Simulation summary

Calculations on a polar o-phase (Pca21) HfO2 (110) film with 8 layers of metal ions and vacuum on both sides (polar axis c, with 3 H2O taken up on each face per 36 Å² cell) with r2SCAN+rVV10 (remark: not checked against measurements) yield a mean QTAIM charge of the cations in cation plane 1 from the surface (top and bottom averaged) of 2.68 e, a mean QTAIM charge of the cations in cation plane 2 from the surface (top and bottom averaged) of 2.66 e, a mean QTAIM charge of the cations in cation plane 3 from the surface (top and bottom averaged) of 2.66 e and a mean QTAIM charge of the cations in cation plane 4 from the surface (top and bottom averaged) of 2.66 e.